Task: estimate the LAK on r²SCAN geometries result for an O atom (bonded to 3 In; to 4 In without the defect; 3.21 Å from the defect) at an O vacancy (charge 0; the missing O was bonded to 2 In and 2 Zn; nearest metals In at 1.6 Å, In at 1.9 Å, Zn at 2.4 Å, Zn at 3.1 Å and Ga at 3.6 Å) in low-density non-crystalline InGaZnO4 (mass density 5.53 g/cm³) (remark: such values missed their lab check; a learned potential made the glass).
Answer: quadrupole coupling C_Q of ¹⁷O 2.52 MHz